Computed values

With ωB97M-V//r²SCAN+rVV10, we obtain for bis(ethylcyclopentadienyl)ruthenium adsorbed on a full inhibitor layer of dichlorodimethylsilane (bound by SiMe2Cl2 + H* → SiC2H6Cl* + HCl; 2.8 per nm²) on amorphous SiO2 surface with an OH density of 4.1 nm⁻² (1.45 nm² cell) (remark: not checked against measurements; one patch of a glass that a learned potential made; the slab has a lower form) a molecular ΔE_ads (negative for binding) of -0.73 eV. With rev-vdW-DF2//r²SCAN+rVV10, we obtain for SiH2I2 adsorbed on amorphous Si3N4 with surface densities of 4.3 NH2 and 4.3 NH per nm² (1.16 nm² cell) (remark: not checked against measurements; one patch of a glass that a learned potential made; the adsorbed molecule has a nearly broken bond; the slab has a lower form) a molecular ΔE_ads (negative for binding) of -0.92 eV. Calculations on tricarbonyl(trimethylenemethane)ruthenium adsorbed on a full inhibitor layer of 1-hexyne (bound by BuCCH → C6H9* + ½ H2; 6.3 per nm²) on bare Ru(0001) (1.57 nm² cell) with r²SCAN+rVV10 (remark: not checked against measurements) yield a molecular ΔE_ads (negative for binding) of -0.38 eV. With RPBE//r²SCAN+rVV10, we obtain for Mo(CO)6 adsorbed on clean W(110) surface (1.13 nm² cell) (remark: not checked against measurements; the adsorbed molecule has a nearly broken bond) a molecular ΔE_ads (negative for binding) of -2.29 eV.